transition-state theory on HSE06-D3(BJ)//r2SCAN+rVV10 run on amorphous MoO3 with 4.1 OH per nm² (a model of molybdenum's native oxide), reaction O-H* + MoO2Cl2 → O-MoO2Cl* + HCl, 1.46 nm² cell, gas at 10 Pa (remark: r2SCAN+rVV10 missed its lab check on sticking probabilities; an upper limit; from a constrained structure, not a true saddle; one patch of a glass that a learned potential made; with estimated vibrations) finished: activation energy of the reaction from the adsorbed state, from the local Arrhenius slope at 250 °C = 1.07 eV, log10 of the rate constant from the adsorbed state in s⁻¹ at 250 °C = 2.8, log10 of the reactive sticking coefficient at 250 °C = -7.9
r2SCAN + Boltzmann transport with a constant mean free path run on LuNiGe (space group Pnma, no. 62), r2SCAN-relaxed structure, b < a < c (remark: not checked against measurements) finished: transverse orbital magnetoresistance Δρ/ρ at Bλ = 100 T nm (averaged over three axes) = 2.1 %, transverse orbital magnetoresistance Δρ/ρ at Bλ = 1000 T nm (averaged over three axes) = 43 %, three-axis-averaged longitudinal orbital magnetoresistance at Bλ = 100 T·nm = 1.3 %, three-axis-averaged longitudinal orbital magnetoresistance at Bλ = 1000 T·nm = 23 %